DFT results

According to r2SCAN+rVV10, copper zinc gallium telluride (CuZn$_{2}$GaTe$_{4}$) [I$\bar{4}$2m] (remark: the crystal is unstable) has an exothermicity of the O$_{2}$ uptake reaction of 5.76 eV per molecule.
At the HSEsol level, BaSb$_{2}$Te$_{4}$ [Pnma] (remark: the crystal is unstable) shows an exothermicity of the O$_{2}$ uptake reaction of 5.24 eV per molecule.
At the r2SCAN+rVV10 level, Li2MgAs2 [C2/m] (remark: the crystal is unstable) shows an exothermicity of the O$_{2}$ uptake reaction of 10.07 eV per molecule.
At the DFT (r2SCAN) level, TiGe$_{2}$N$_{4}$ [Imma] (remark: the crystal is unstable) shows an exothermicity of the O$_{2}$ uptake reaction of 7.13 eV per molecule.